Simulation summary

[r2SCAN] V₂Pd₉Al (space group P4/mmm): electronic density of states at the Fermi level N(EF) = 0.58 per eV per atom
[r2SCAN] Ta2NbAlB8 (space group P6/mmm): electronic density of states at the Fermi level N(EF) = 0.24 per eV per atom
[r2SCAN] Sc₂ZnAl₃ (space group P6₃/mmc): electronic density of states at the Fermi level N(EF) = 0.66 per eV per atom
[r2SCAN] AuGeS (space group Pca2₁): electronic density of states at the Fermi level N(EF) = 0.29 per eV per atom
[r2SCAN] Ba₂LaReO₆ (space group Fm-3m): electronic density of states at the Fermi level N(EF) = 0.42 per eV per atom
[r2SCAN] Ba₂Pd₆SiP (space group R-3m): electronic density of states at the Fermi level N(EF) = 0.42 per eV per atom
[r2SCAN] Mo₂Mn₃Fe (space group P6₃/mmc): electronic density of states at the Fermi level N(EF) = 0.75 per eV per atom
[r2SCAN] LaEu₃Al₈ (space group R3m): electronic density of states at the Fermi level N(EF) = 0.52 per eV per atom
[r2SCAN] CaAu7Ga2Sn2 (space group Cmmm): electronic density of states at the Fermi level N(EF) = 0.29 per eV per atom
[r2SCAN+rVV10] Cs₂LiTlBr₅ (space group Cmc2₁): electronic density of states at the Fermi level N(EF) = 0.090 per eV per atom
[r2SCAN] La₃Cu₄In₇ (space group C2/m): electronic density of states at the Fermi level N(EF) = 0.45 per eV per atom
[r2SCAN] La2NiSi (space group Amm2): electronic density of states at the Fermi level N(EF) = 0.66 per eV per atom
[r2SCAN] CaAu2GaAl (space group P4/nmm): electronic density of states at the Fermi level N(EF) = 0.38 per eV per atom
[r2SCAN] La₂Zn₅Al₃ (space group Ibam): electronic density of states at the Fermi level N(EF) = 0.32 per eV per atom
[r2SCAN+rVV10] rock-salt YbSe: electronic density of states at the Fermi level N(EF) = 0.47 per eV per atom
[r2SCAN] Cr₃PtP₄ (space group Pm): electronic density of states at the Fermi level N(EF) = 0.41 per eV per atom
[r2SCAN] NiPdGe₂ (space group Pmc2₁): electronic density of states at the Fermi level N(EF) = 0.27 per eV per atom
[r2SCAN] Ba3Pt4Sn4 (space group Immm): electronic density of states at the Fermi level N(EF) = 0.50 per eV per atom
[r2SCAN] La2Pt4ZnGa3 (space group P-4m2): electronic density of states at the Fermi level N(EF) = 0.76 per eV per atom
[r2SCAN] C15 LuFe2 (space group Fd-3m): electronic density of states at the Fermi level N(EF) = 1.01 per eV per atom
[r2SCAN] HfPd₃Zn₂ (space group P-3m1): electronic density of states at the Fermi level N(EF) = 0.46 per eV per atom
[r2SCAN] TaNb₁₄V (space group P4/mmm): electronic density of states at the Fermi level N(EF) = 1.18 per eV per atom
[r2SCAN] ScRu₄Sn₃ (space group I4/mmm): electronic density of states at the Fermi level N(EF) = 0.18 per eV per atom
[r2SCAN] Sc₆RhCu₅ (space group Cmmm): electronic density of states at the Fermi level N(EF) = 0.65 per eV per atom